First-principles data

compound	symmetry	case	functional	remark	result
FeCo3Ga4	P4/mmm, tetragonal	-	MACE-MPA-0 (machine-learned potential)	-	elastic tensor component C44 104.3 GPa; Poisson's ratio (Voigt–Reuss–Hill average) 0.303; v_L (polycrystal) 5.371 km s⁻¹; polycrystalline transverse sound velocity 2.856 km s⁻¹; Debye temperature (elastic) 414.4 K
Os2B3	P63/mmc, hexagonal	-	PET-OMAD-S (machine-learned potential)	-	elastic tensor component C44 208.4 GPa; Poisson's ratio (Voigt–Reuss–Hill average) 0.257; v_L (polycrystal) 6.355 km s⁻¹; polycrystalline transverse sound velocity 3.636 km s⁻¹; Debye temperature (elastic) 568.6 K
LaRu2B2	I4/mmm, tetragonal	-	PET-OMAD-S (machine-learned potential)	doubtful: the cell is unstable against strain in DFT	elastic tensor component C44 22.56 GPa; Poisson's ratio (Voigt–Reuss–Hill average) 0.316
Tl2CdZnF6	P4/mmm	-	SevenNet-0 (machine-learned potential)	-	elastic tensor component C44 17.94 GPa; Poisson's ratio (Voigt–Reuss–Hill average) 0.332; v_L (polycrystal) 3.544 km s⁻¹; polycrystalline transverse sound velocity 1.778 km s⁻¹; Debye temperature (elastic) 232.8 K
RbKZn2Sb2	P-3m1, trigonal	-	PET-OMAD-S (machine-learned potential)	-	elastic tensor component C44 11.82 GPa; Poisson's ratio (Voigt–Reuss–Hill average) 0.214; v_L (polycrystal) 3.480 km s⁻¹; polycrystalline transverse sound velocity 2.099 km s⁻¹; Debye temperature (elastic) 218.8 K
CoNi8	I4/mmm	-	PET-OMat-S (machine-learned potential)	-	elastic tensor component C44 134.7 GPa; Poisson's ratio (Voigt–Reuss–Hill average) 0.290; v_L (polycrystal) 6.053 km s⁻¹; polycrystalline transverse sound velocity 3.289 km s⁻¹; Debye temperature (elastic) 494.7 K
Ca2IrAgC	P4/mmm, tetragonal	-	PET-OMat-S (machine-learned potential)	-	elastic tensor component C44 21.31 GPa; Poisson's ratio (Voigt–Reuss–Hill average) 0.279; v_L (polycrystal) 4.458 km s⁻¹; polycrystalline transverse sound velocity 2.468 km s⁻¹; Debye temperature (elastic) 298.9 K
MgMoN2	P63/mmc, hexagonal	under 12 GPa	PET-OMAD-S (machine-learned potential)	-	elastic tensor component C44 214.9 GPa; Poisson's ratio (Voigt–Reuss–Hill average) 0.207; v_L (polycrystal) 9.482 km s⁻¹; polycrystalline transverse sound velocity 5.766 km s⁻¹; Debye temperature (elastic) 906.3 K